First-principles data

When the (100) surface of WGeSi [I4mm] (6.5 Å film) is calculated with optB88-vdW, the work function φ is 4.9 eV.